rutile germanium(IV) oxide, technetium dopant on a germanium site, net spin 3 μB at charge 0 and 2 μB at charge -1
functional: r2SCAN
remark: one charge would lose its carrier to a band; such barriers missed their lab check, and real ones can be far lower
classical capture barrier from the configuration-coordinate curves (electron capture at charge 0): 0.34 eV
Marcus capture barrier (electron capture at charge 0): 0.33 eV
classical capture barrier from the configuration-coordinate curves (hole capture at charge -1): 1.80 eV
Marcus capture barrier (hole capture at charge -1): 1.99 eV

3C-carborundum (space group F-43m), nitrogen in an interstitial position, net spin 0 μB at charge +1 and 1 μB at charge 0
functional: HISS
remark: the spin is unsure; such barriers missed their lab check, and real ones can be far lower
classical capture barrier from the configuration-coordinate curves (electron capture at charge +1): 0.43 eV
Marcus capture barrier (electron capture at charge +1): 0.46 eV
classical capture barrier from the configuration-coordinate curves (hole capture at charge 0): 0.39 eV
Marcus capture barrier (hole capture at charge 0): 0.30 eV

beta-trisilicon tetranitride, technetium dopant on a silicon site, net spin 1 μB at charge 0 and 0 μB at charge -1
functional: HSE06
remark: from an extrapolated curve; such barriers missed their lab check, and real ones can be far lower
classical capture barrier from the configuration-coordinate curves (hole capture at charge -1): 2.42 eV

polar orthorhombic hafnium(IV) oxide (space group Pca2₁), carbon dopant on an oxygen site, on the O site with 4 Hf neighbours at a mean 2.18 Å, net spin 1 μB at charge +3 and 0 μB at charge +2
functional: r2SCAN
remark: it has rearranged away from the named sites; such barriers missed their lab check, and real ones can be far lower
classical capture barrier from the configuration-coordinate curves (electron capture at charge +3): 0.83 eV
Marcus capture barrier (electron capture at charge +3): 0.61 eV
classical capture barrier from the configuration-coordinate curves (hole capture at charge +2): 0.22 eV
Marcus capture barrier (hole capture at charge +2): 0.23 eV

ZrSiO4 (space group I41/amd), N on O's site, net spin 0 μB at charge +1 and 1 μB at charge 0
functional: HISS
remark: one charge is never the lowest (negative U); the same atoms are lower as another defect; a lower electronic state was found; the carrier changes its orbital on the way; one vibration describes it poorly; such barriers missed their lab check, and real ones can be far lower
classical capture barrier from the configuration-coordinate curves (hole capture at charge 0): 0.19 eV

monoclinic zirconium(IV) oxide, lead dopant on a zirconium site, net spin 1 μB at charge -1 and 0 μB at charge -2
functional: HISS
remark: one charge is never the lowest (negative U); such barriers missed their lab check, and real ones can be far lower
classical capture barrier from the configuration-coordinate curves (electron capture at charge -1): 0.55 eV
Marcus capture barrier (electron capture at charge -1): 0.53 eV

MgO (space group Fm-3m), Cu on Mg's site, net spin 2 μB at charge +1 and 1 μB at charge 0
functional: HSE06
remark: such barriers missed their lab check, and real ones can be far lower
classical capture barrier from the configuration-coordinate curves (hole capture at charge 0): 0.02 eV
Marcus capture barrier (hole capture at charge 0): 0.01 eV

alpha-quartz silicon(IV) oxide, carbon dopant on an oxygen site next to an oxygen vacancy, net spin 0 μB at charge +2 and 1 μB at charge +1
functional: DD-r2SCAN
remark: an unsure charge correction; such barriers missed their lab check, and real ones can be far lower
classical capture barrier from the configuration-coordinate curves (hole capture at charge +1): 0.43 eV
Marcus capture barrier (hole capture at charge +1): 0.28 eV

anatase (titanium(IV) oxide), copper dopant on a titanium site, net spin 4 μB at charge +1 and 3 μB at charge 0
functional: r2SCAN
remark: the same atoms are lower as another defect; from an extrapolated curve; such barriers missed their lab check, and real ones can be far lower
classical capture barrier from the configuration-coordinate curves (electron capture at charge +1): 0.93 eV
Marcus capture barrier (electron capture at charge +1): 0.87 eV

bixbyite In2O3 (space group Ia-3), N on O's site next to a vacancy of In, on the In site with 6 O neighbours at a mean 2.19 Å, net spin 1 μB at charge +3 and 0 μB at charge +2
functional: r2SCAN
remark: it has rearranged away from the named sites; one charge is never the lowest (negative U); the same atoms are lower as another defect; one charge would lose its carrier to a band; the host also self-traps holes; such barriers missed their lab check, and real ones can be far lower
classical capture barrier from the configuration-coordinate curves (hole capture at charge +2): 0.36 eV

wurtzite ZnO (space group P63mc), N on O's site next to interstitial H, net spin 1 μB at charge +1 and 0 μB at charge 0, in a metastable form at charge 0
functional: DD-r2SCAN
remark: the carrier changes its orbital on the way; one vibration describes it poorly; from an extrapolated curve; such barriers missed their lab check, and real ones can be far lower
classical capture barrier from the configuration-coordinate curves (hole capture at charge 0): 0.02 eV

corundum (aluminum(III) oxide), gallium dopant on an aluminum site next to an oxygen vacancy, net spin 0 μB at charge 0 and 1 μB at charge -1
functional: r2SCAN
remark: the carrier changes its orbital on the way; from an extrapolated curve; such barriers missed their lab check, and real ones can be far lower
classical capture barrier from the configuration-coordinate curves (electron capture at charge 0): 0.08 eV

zinc blende aluminium arsenide (space group F-43m), oxygen dopant on an arsenic site, net spin 0 μB at charge +1 and 1 μB at charge 0
functional: r2SCAN
remark: such barriers missed their lab check, and real ones can be far lower
classical capture barrier from the configuration-coordinate curves (hole capture at charge 0): 0.29 eV
Marcus capture barrier (hole capture at charge 0): 0.29 eV

2H-tungsten(IV) selenide (space group P6₃/mmc), phosphorus dopant on a selenium site, net spin 1 μB at charge 0 and 0 μB at charge -1
functional: HSE06
remark: from an extrapolated curve; such barriers missed their lab check, and real ones can be far lower
classical capture barrier from the configuration-coordinate curves (hole capture at charge -1): 0.15 eV

HfZrO₄ (hafnium zirconate) (space group Pc), nitrogen dopant on an oxygen site, on the O site with 1 Hf + 2 Zr neighbours at a mean 2.11 Å, net spin 0 μB at charge +3 and 1 μB at charge +2, in a metastable form at charge +2
functional: r2SCAN
remark: it has rearranged away from the named sites; the carrier changes its orbital on the way; one vibration describes it poorly; the host also self-traps holes; such barriers missed their lab check, and real ones can be far lower
classical capture barrier from the configuration-coordinate curves (hole capture at charge +2): 0.43 eV

w-aluminium nitride, zinc dopant on an aluminum site next to a nitrogen vacancy, net spin 1 μB at charge +1 and 0 μB at charge 0
functional: r2SCAN
remark: such barriers missed their lab check, and real ones can be far lower
classical capture barrier from the configuration-coordinate curves (electron capture at charge +1): 1.91 eV
Marcus capture barrier (electron capture at charge +1): 2.03 eV
classical capture barrier from the configuration-coordinate curves (hole capture at charge 0): 0.00 eV
Marcus capture barrier (hole capture at charge 0): 0.00 eV

monoclinic InGaZnO₄ (indium gallium zinc oxide) (space group P2/m), zinc vacancy, with its cations ordered, net spin 0 μB at charge 0 and 1 μB at charge -1, in a metastable form at charge 0
functional: DD-r2SCAN
remark: one charge is never the lowest (negative U); may be a broken-symmetry spin state; the carrier's state changes on the way, so the curve is extrapolated; the carrier changes its orbital on the way; from an extrapolated curve; such barriers missed their lab check, and real ones can be far lower
classical capture barrier from the configuration-coordinate curves (electron capture at charge 0): 0.53 eV

beta-gallium sesquioxide (space group C2/m), rhodium dopant on a gallium site, on the Ga site with 6 O neighbours at a mean 2.00 Å, net spin 1 μB at charge +1 and 0 μB at charge 0
functional: HSE06
remark: such barriers missed their lab check, and real ones can be far lower
classical capture barrier from the configuration-coordinate curves (electron capture at charge +1): 1.19 eV
Marcus capture barrier (electron capture at charge +1): 1.23 eV

A-type lanthanum sesquioxide, carbon dopant on an oxygen site, net spin 1 μB at charge +1 and 2 μB at charge 0, in a metastable form at charge 0
functional: HSE06
remark: one charge is never the lowest (negative U); from an extrapolated curve; such barriers missed their lab check, and real ones can be far lower
classical capture barrier from the configuration-coordinate curves (electron capture at charge +1): 0.02 eV
Marcus capture barrier (electron capture at charge +1): 0.02 eV

Si2N2O (space group Cmc21), O on N's site, net spin 1 μB at charge 0 and 0 μB at charge -1, in a metastable form at charge -1
functional: HSE06
remark: one charge is never the lowest (negative U); such barriers missed their lab check, and real ones can be far lower
classical capture barrier from the configuration-coordinate curves (electron capture at charge 0): 0.08 eV
Marcus capture barrier (electron capture at charge 0): 0.07 eV
classical capture barrier from the configuration-coordinate curves (hole capture at charge -1): 2.13 eV
Marcus capture barrier (hole capture at charge -1): 1.49 eV

antiferrodistortive strontium titanium trioxide, rhenium dopant on a titanium site, net spin 2 μB at charge +1 and 3 μB at charge 0
functional: HISS
remark: depends on the cell's size; may include a distortion of the host itself; from an extrapolated curve; such barriers missed their lab check, and real ones can be far lower
classical capture barrier from the configuration-coordinate curves (hole capture at charge 0): 0.80 eV

hexagonal boron nitride, beryllium dopant on a boron site, net spin 1 μB at charge 0 and 0 μB at charge -1
functional: r2SCAN
remark: from an extrapolated curve; such barriers missed their lab check, and real ones can be far lower
classical capture barrier from the configuration-coordinate curves (hole capture at charge -1): 0.15 eV

rhombohedral lanthanum aluminium oxide (space group R-3c), iron dopant on an aluminum site, net spin 4 μB at charge +1 and 5 μB at charge 0
functional: DD-r2SCAN
remark: the carrier changes its orbital on the way; from an extrapolated curve; such barriers missed their lab check, and real ones can be far lower
classical capture barrier from the configuration-coordinate curves (hole capture at charge 0): 0.00 eV

rutile tin(IV) oxide, cadmium dopant on a tin site, net spin 1 μB at charge -1 and 0 μB at charge -2
functional: HISS
remark: the carrier changes its orbital on the way; from an extrapolated curve; such barriers missed their lab check, and real ones can be far lower
classical capture barrier from the configuration-coordinate curves (hole capture at charge -2): 0.06 eV

cubic zinc monosulfide, chromium dopant on a zinc site, net spin 3 μB at charge +1 and 4 μB at charge 0
functional: r2SCAN
remark: from an extrapolated curve; such barriers missed their lab check, and real ones can be far lower
classical capture barrier from the configuration-coordinate curves (electron capture at charge +1): 1.52 eV
classical capture barrier from the configuration-coordinate curves (hole capture at charge 0): 0.12 eV

diamond-cubic germanium (space group Fd-3m), boron substitutional next to a sulfur substitutional, net spin 0 μB at charge +1 and 1 μB at charge 0
functional: HSE06
remark: such barriers missed their lab check, and real ones can be far lower
classical capture barrier from the configuration-coordinate curves (hole capture at charge 0): 0.02 eV

gallium(III) antimonide-I, copper dopant on a gallium site, net spin 1 μB at charge -1 and 0 μB at charge -2
functional: DD-r2SCAN
remark: depends on the cell's size; from an extrapolated curve; such barriers missed their lab check, and real ones can be far lower
classical capture barrier from the configuration-coordinate curves (hole capture at charge -2): 0.63 eV

bixbyite yttrium sesquioxide, tin dopant on an yttrium site, on the Y site with 6 O neighbours at a mean 2.28 Å, net spin 0 μB at charge +1 and 1 μB at charge 0
functional: HSE06
remark: one charge is never the lowest (negative U); the host also self-traps holes; such barriers missed their lab check, and real ones can be far lower
classical capture barrier from the configuration-coordinate curves (hole capture at charge 0): 1.44 eV